First-principles data

tantalum mononitride (space group P-62m), gallium diffusion via vacancies, substitutional on the Ta site, paired with a Ta vacancy, chemical potentials limited by the elemental phases or spontaneous vacancy formation, competing compounds neglected by PBEsol on r2SCAN geometries (remark: the same calculation in r2SCAN missed its lab check; may not be converged with the cell's size; diffusion in real samples may be far faster) → diffusion activation energy at the equilibrium vacancy concentration under Ta-rich conditions 7.62 eV, diffusion activation energy at the equilibrium vacancy concentration under N-rich conditions 4.93 eV